| formula | symmetry | system | theory | remark | result |
|---|---|---|---|---|---|
| crystalline SiO2 in the α-cristobalite form, (101) face, with 4.9 F atoms/nm² | - | ligand transfer F* + AlCl(CH3)2 → CH3* + AlFCl(CH3), which hands CH3 to a top Si atom (originally bonded to 3 O and 1 F), in-plane supercell area: 1.63 nm2 | ωB97M-V//r2SCAN+rVV10 with a CCSD(T) cluster correction | not checked against measurements | adsorption energy of the reactant in the initial state, negative when bound -0.56 eV; overall reaction energy, separated reactants to separated products -0.60 eV; energy change from the separated reactants to the products as adsorbed, desorption not included -1.22 eV; E_des of the gaseous product 0.63 eV |
| low-density a-InGaZnO4 (ρ = 5.24 g/cm³) | - | O atom (bonded to 3 In and 1 Ga; 3.23 Å from the defect) at an O vacancy (charge 0; the missing O was bonded to 2 Ga and 1 Zn; nearest metals Zn at 1.5 Å, Ga at 1.5 Å, Ga at 2.6 Å, In at 3.3 Å and In at 3.8 Å) | DFT-r2SCAN | such values missed their lab check; a learned potential made the glass; includes a lasting rearrangement of the glass | ¹⁷O quadrupole coupling constant (C_Q) 1.96 MHz; EFG asymmetry parameter η 0.63 |
| monoclinic HfO2 | P21/c | Sr on Hf's site, in the growth that favours it most, with chemical potentials relative to the elements of -5.72 eV for Sr and -9.21 eV for Hf | r2SCAN with HSE06 band edges | not checked against measurements | formation energy at the VBM for charge state +2 4.36 eV; formation energy at the VBM for charge state 0 4.75 eV; formation energy at the VBM for charge state -2 6.88 eV; defect formation energy with E_F halfway between the VBM and CBM 1.19 eV |
| Ru(0001) (clean surface) | - | reaction Ru(tmm)(CO)3 → Ru(tmm)(CO)2* + CO* (Ru(tmm)(CO)3 = tricarbonyl(trimethylenemethane)ruthenium) at a full inhibitor layer of 1,2,4-triazole (bound by triazole → C2H3N3*; 3.8 per nm²), less one molecule per cell,, 1.57 nm² periodic slab model | rev-vdW-DF2//r2SCAN+rVV10 | not checked against measurements; the inhibitors move aside, over an unknown barrier | reaction energy with the products still adsorbed, referenced to the separated reactants -1.68 eV |
| Si(100)-(2×1), with one H on each dimer atom | - | reaction Si-H* + Hf(MeCp)2Me(OMe) → Si-Hf(MeCp)2Me* + MeOH (Hf(MeCp)2Me(OMe) = methoxo(methyl)bis(methylcyclopentadienyl)hafnium), 1.18 nm² cell, gas at 10 Pa | transition-state theory on r2SCAN+rVV10 | this method missed its lab check on sticking probabilities; a lower path may exist; the saddle may be that of another motion; with estimated vibrations | log10 of net reaction events per site per second at 150 °C, disregarding competing reactions -14.0; log10 of net reaction events per site per second at 250 °C, disregarding competing reactions -11.9; log10 of net reaction events per site per second at 350 °C, disregarding competing reactions -10.5; log10 of net reaction events per site per second at 450 °C, disregarding competing reactions -9.5 |